DFT results

Crystal; Space group; System; Theory; d(Cd–Te) of the most stretched bond at tensile strain ε = 0% [angstrom]; d(Cd–Te) of the most stretched bond at tensile strain ε = 1% [angstrom]; d(Cd–Te) of the most stretched bond at tensile strain ε = 2.5% [angstrom]; d(Cd–Te) of the most stretched bond at tensile strain ε = 5% [angstrom]; d(Cd–Te) of the most stretched bond at tensile strain ε = 7.5% [angstrom]; d(Cd–Te) of the most stretched bond at tensile strain ε = 10% [angstrom]
CdTe; F-43m; in tension along [221], other stresses relaxed; r2SCAN meta-GGA; 2.838; 2.846; 2.857; 2.883; 2.912; 2.945